Computed values

## Al₂GeSb₂ [No. 44]
r²SCAN+rVV10 results
density: 4.41 g cm⁻³
energy relative to competing phases: 49 meV/atom
atomisation energy per atom: 3.57 eV per atom

## Fe5CoGaGe [P4/mmm]
r2SCAN results
bulk modulus K: 155 GPa